{"formula": "La3 N2 O4 Ta1", "sg": "Pc, No. 7", "xc": "DFT-r2SCAN", "volume per atom [A^3/atom]": 15}
{"formula": "F5 Li2 Mn1", "sg": "P1̄, No. 2", "xc": "r2SCAN+rVV10", "largest site-resolved magnetic moment [μ_B]": 3.19, "J_s [T]": 0.53, "energetic preference for ferromagnetism over the lowest-lying alternative ordering [meV per magnetic atom]": 0.0}
{"formula": "SrCo(TeO3)2", "sg": "P21", "xc": "r2SCAN+U", "largest site-resolved magnetic moment [μ_B]": 2.58, "J_s [T]": 0.00, "energetic preference for ferromagnetism over the lowest-lying alternative ordering [meV per magnetic atom]": -8.2}
{"formula": "Fe3 La4 O12", "sg": "P1̄, No. 2", "xc": "DFT-r2SCAN", "volume per atom [A^3/atom]": 12}